With r²SCAN+rVV10, we obtain for CdBi₂O₆ in P-31m a ρ_calc of 8.31 g cm⁻³, an energy above the convex hull of competing phases of 70 meV per atom and a cohesive energy Ec of 3.63 eV per atom.
With r2SCAN meta-GGA, we obtain for RhYSi₃ in I4mm a shear modulus of 60 GPa and a Young's modulus of elasticity of 155 GPa.